At the PET-OMat-S (machine-learned potential) level, orthorhombic Co₄HfZrSi₄ [Cmmm] (under +6.75% shear between [001] and [100]) shows an elastic strain energy of 15.16 meV atom⁻¹ and a τ_shear of 5.325 GPa.